1. As1 Sc1 Te1 (P4/nmm, no. 129): G0W0@HSE06 with spin-orbit coupling energy margin of the topological classification (G0W0) 0.82 eV
2. Be1 Ge1 Ru2 (Fm-3m, no. 225): G0W0@HSE06 with spin-orbit coupling energy margin of the topological classification (G0W0) 3.12 eV
3. WC-type ZrSe (P-6m2, no. 187): G0W0@HSE06 with spin-orbit coupling energy margin of the topological classification (G0W0) 0.16 eV
4. Pd5InAs (P4/mmm): G0W0@HSE06 with spin-orbit coupling energy margin of the topological classification (G0W0) 0.04 eV